Simulation summary

Compound; Space group; System; Functional; Remark; Result
Mo2C; Pbcn; B trapped at a vacancy of C, B next to 6 Mo; r2SCAN meta-GGA; rough, from a coarse k-mesh; Ω_rel 2.2 Å³
sinoite (disilicon dinitride oxide); -; nitrogen on the oxygen site next to nitrogen on the oxygen site (N_O–N_O), most favourable atomic arrangement for each defect charge; HSE06 hybrid DFT; not checked against measurements; "V_rel (q = 0) 8.4 Å³; biaxial strain coefficient of the formation energy, (001) plane, tensile strain positive, charge state q = 0 -147 meV/%; formation energy change per unit tensile strain under [100] uniaxial stress, defect charge 0 -12 meV/%"